r²SCAN+rVV10 run on Cd3ZnTe4 (P-43m) (remark: without LO-TO splitting) finished: highest Γ-point phonon frequency = 166 cm⁻¹
r²SCAN+U run on orthorhombic CrFeMgO₄ (Imma) (remark: without LO-TO splitting) finished: highest Γ-point phonon frequency = 671 cm⁻¹